With r²SCAN, we obtain for Hf3Ga5 (Cmcm) an interband contribution to ε$_2$ at 3 eV of 20 and an interband contribution to ε$_2$ at 5 eV of 13.
With r2SCAN+rVV10, we obtain for Y3TeBr7 (Cm) a calculated minimum vertical band gap in the presence of SOC of 2.75 eV.
With r²SCAN, we obtain for Au$_4$Mg$_2$Pt (I4/mmm) a bulk modulus of 125 GPa.
Calculations on perovskite zinc metagermanate (Pnma) with r²SCAN yield an electric field gradient (EFG) V$_{zz}$ at zinc nuclei of -4.52 ×10²¹ V/m², a quadrupole asymmetry parameter for zinc of 0.20, a magnitude of C$_Q$(Zn) of 13.3 MHz, a highest Zn NQR frequency of 3.97 MHz, an electric field gradient (EFG) V$_{zz}$ at germanium nuclei of 3.31 ×10²¹ V/m² and a quadrupole asymmetry parameter for germanium of 0.92.
Calculations on Ga$_3$Mn$_4$V$_2$ (P-3m1) with r²SCAN yield a V/N of 14 Å^3/atom.
Calculations on Ni2Zn3In (P6/mmm) with r²SCAN yield a d$_{NN}$(Zn–Zn) of 2.45 Å, a distance between the nearest nickel and zinc atoms of 2.49 Å and a distance between the nearest nickel and indium atoms of 2.83 Å.
Calculations on MoO$_6$ScSr$_2$ (P2$_1$/c) with r2SCAN+U yield an average Bader volume of Sr of 16.0 Å3, an average Bader volume of Sc of 8.1 Å3, an average Bader volume of Mo of 9.1 Å3 and an average Bader volume of O of 13.3 Å3.
Calculations on Li3SmTb2S6 (C2/m) with r²SCAN yield an E$_f$ of -2.1 eV/atom.
With r2SCAN+rVV10, we obtain for HgInS (C2/m) an energy offset between the first and second valence bands of 1.47 eV.
With r²SCAN, we obtain for Au$_3$Pd$_2$Pt (P-1) an average Bader volume of Pd of 14.9 Å3, an average Bader volume of Pt of 16.9 Å3 and an average Bader volume of Au of 16.9 Å3.
Calculations on Ca$_3$NiPd$_6$Pt$_2$ (R-3m) with r²SCAN yield a magnetic moment per atom of 0.0 μ_B/atom.
With r²SCAN, we obtain for Ca$_2$O$_2$SbSe$_2$ (C2/m) a VLT (10 nm film) of 57 %, a spectral width of the indefinite-permittivity range of 0.85 eV and an average interband dielectric loss factor ε″ over the 800–2500 nm band of 0.00.